[r²SCAN+U+rVV10] CrF₃ (C2/m): hole mass within layers = 11 m_e, hole density of states mass = 13 m_e, effective density of valence states at 300 K = 1.1e+21 per cm³, distance to the next valence band of its spin = 0.02 eV, distance to the valence top of the other spin = 2.34 eV
[DFT (r2SCAN)] NbMoZn₄ (F4̄3m): electrons per atom (filled shells, Nb 4d) = 4.7, band centre from the Fermi level (filled shells, Nb 4d) = -1.95 eV, electrons per atom (filled shells, Mo 4d) = 5.8, band centre from the Fermi level (filled shells, Mo 4d) = -1.71 eV, electrons per atom (filled shells, Zn 3d) = 9.9, band centre from the Fermi level (filled shells, Zn 3d) = -7.60 eV
[DFT (r2SCAN)] LaIrB (Cmce): mean interband ε2 from 800 to 2500 nm = 28
[r²SCAN+rVV10] C₆H₅ClN₆ (Pc): mean Bader basin volume (C) = 8.1 Å³, mean Bader basin volume (H) = 5.3 Å³, mean Bader basin volume (N) = 14.5 Å³, mean Bader basin volume (Cl) = 30.5 Å³